Simulation summary

Formula  Space group  Functional  net magnetization [μB/atom]
Ba₂CdAs₂  Cmc2₁  DFT (r2SCAN)  0.00